Simulation summary

ZB Al₀.₇₅Sc₀.₂₅N:Ca (Ca on 18.8% of cation sites, compensating V_N on 6.25% of N sites), cell and ions relaxed to zero stress, single Al₂₇Sc₁₂Ca₉N₄₅ SQS cell by r²SCAN (remark: not checked against measurements) => cell length a 4.640 angstrom
hexagonal BaPt₅ (P6/mmm, hexagonal) by r²SCAN => cell length a 5.577 angstrom, unit-cell edge length c 4.316 angstrom; vs measured: a = 5.505, c = 4.337 Å (CaCu5 type, X-ray powder diffraction)
Be-doped rock-salt MgO (4 Be replacing Mg in 16 formula units), single SQS, (111) film under -1% biaxial strain, space group P1, pseudocubic axes a ≤ b ≤ c by r2SCAN+rVV10 (remark: not checked against measurements; for one orientation of the dopants) => a-axis length 4.119 angstrom, unit-cell edge length b 4.125 angstrom, cell parameter along the c axis 4.156 angstrom, volume per f.u. 17.64 Å3, maximum deviation from 90° of the angles between lattice vectors 1.9 deg
Cr-doped rocksalt AlN with 8.33% of the cation sites substituted, cell and ions relaxed to zero stress, single Al₄₄Cr₄N₄₈ SQS cell by DFT-LDA (remark: not checked against measurements; an electronic state is unsure) => cell length a 4.019 angstrom
cubic Ge (Fd-3m, cubic), isobaric, 4 GPa hydrostatic pressure by GGA-PBEsol => cell length a 5.577 angstrom
hexagonal Hf₅Sb₃Zn (P6₃/mcm, hexagonal) by r²SCAN => cell length a 8.557 angstrom, unit-cell edge length c 5.749 angstrom; vs measured: a = 8.514, c = 5.747 Å (Hf5Sn3Cu type)
layered hexagonal (held flat) GaN with La on 8.33% of the cation sites, clamped to the wurtzite phase's (0001) plane at -3% biaxial strain, one quasi-random Ga44La4N48 cell by DFT-LDA (remark: not checked against measurements) => cell length a 3.126 angstrom, unit-cell edge c 5.944 angstrom
(Zn, Zr)-codoped GaN in the rocksalt structure (16.7% and 16.7% of cation sites, respectively), cell and ions relaxed to zero stress, single Ga₃₂Zn₈Zr₈N₄₈ SQS cell by r²SCAN (remark: not checked against measurements) => cell length a 4.325 angstrom